First-principles data

crystal	functional	remark	fraction of 2-fold coordinated O atoms [%]	fraction of 3-fold coordinated O atoms [%]	fraction of 4-fold coordinated O atoms [%]	fraction of 5-fold coordinated O atoms [%]
amorphous In-Ga-Zn-O (In:Ga:Zn = 1:2:1)	DFT-r2SCAN	a learned potential made the glass	0	62	37	0
amorphous In-Sn-Zn-O (In:Sn:Zn = 1:1:1)	DFT-r2SCAN	a learned potential made the glass; not checked against measurements	1	49	51	0